[PBEsol on HSE06 geometries] wurtzite AlN (P63mc, hexagonal), complex formed by a substitutional Zr impurity at the Al site and a substitutional Zr impurity at the Al site, charge +1, spin 1/2, about Cs symmetry, nucleus: Al with 4 N at 1.88 to 1.89 Å, 5.33 Å from the atom with the most spin: quadrupole coupling eQVzz/h of ²⁷Al = 1.42 MHz, net spin on the atom (in its Voronoi cell) = 0.004 electrons
[DD-PBE0 on HSE06 geometries] cubic C (Fd-3m, cubic), complex formed by substitutional Al and substitutional Sn, charge 0, spin 1/2, about Cs symmetry, nucleus: Al with 9 C at 1.76 to 2.25 Å and 1 Sn at 2.32 Å, part of the defect, 1.76 Å from the atom with the most spin: quadrupole coupling eQVzz/h of ²⁷Al = -13.1 MHz, net spin on the atom (in its Voronoi cell) = 0.022 electrons
[DD-PBE0 on HSE06 geometries] α-Al2O3 (R-3c, rhombohedral), complex formed by a substitutional Zn impurity at the Al site and a substitutional Zn impurity at the Al site, charge -1, spin 1/2, about C1 symmetry, nucleus: Al with 6 O at 1.86 to 1.97 Å, 1.86 Å from the atom with the most spin (remark: HSE06, which gave the structure, may spread the hole too far): quadrupole coupling eQVzz/h of ²⁷Al = -1.90 MHz, net spin on the atom (in its Voronoi cell) = -0.004 electrons
[DD-PBE0 on HSE06 geometries] 4H-SiC, complex formed by a substitutional Al impurity at the Si site and a substitutional Mg impurity at the Si site, 4H polytype, charge 0, spin 3/2, on the hexagonal site of Si and the quasi-cubic site of Si, about Cs symmetry, nucleus: Al with 4 C at 1.96 to 1.99 Å, part of the defect, 1.96 Å from the atom with the most spin: quadrupole coupling eQVzz/h of ²⁷Al = 4.55 MHz, net spin on the atom (in its Voronoi cell) = 0.012 electrons